DFT results

| formula | space group | case | method | calculated direct gap E<sub>g</sub>,dir [eV] |
|---|---|---|---|---|
| Ag<sub>2</sub>CdSe<sub>4</sub> | I4<sub>1</sub>/a | at 8 GPa | HSE06 hybrid DFT | 1.256 |